At the HSE06 level, a two-dimensional crystal of SnAt2 (P63mc) (1L nanosheet) (remark: doubtful: it includes the strain energy of another functional's geometry) shows a formation energy from the elements of -0.78 eV/atom. According to r2SCAN+SOC, a neutral Au vacancy defect (Vac_Au) (9-fold site) in Au4Mg6Sr (P-6m2) (33-atom cell, μi = μi(pure element)) (remark: doubtful: it includes the strain energy of another functional's geometry) has a formation energy E_f of 2.31 eV. According to HSE06, a (11-20) thin film of ZnSnSbBi (film thickness ~9 Å, plane indexed on the ordered lattice, As replacing the outermost Bi atoms) has a calculated direct band gap of 0.754 eV. According to r2SCAN, Pt8Zr (C2/m) has a mean atomic volume of 15.8 Å³ per atom. According to N12, Hg2Zn2STe3 (P1) has a mean atomic volume of 29.3 Å³ per atom. At the OFR2 level, neutral N in an interstitial position (N_i) in Co2HfP2 (P-3m1) (30-atom cell, μi = μi(pure element)) (remark: doubtful: it includes the strain energy of another functional's geometry) shows a formation energy E_f of 0.88 eV. At the MS-PBEl level, a Pb-on-In substitution (Pb_In) (8-fold site) in AlInAs2 (Amm2) (1-in-12 replacement) shows a density of states within about 0.4 eV of the Fermi energy of 0.309 states/eV per atom. At the BEEF-vdW level, a Zn-on-Mg substitution (Zn_Mg) (site 1 of 2) in Sc9Mg3O2 (P-3m1) (1-in-6 replacement) (remark: doubtful: it includes the strain energy of another functional's geometry) shows a substitution energy of -0.59 eV.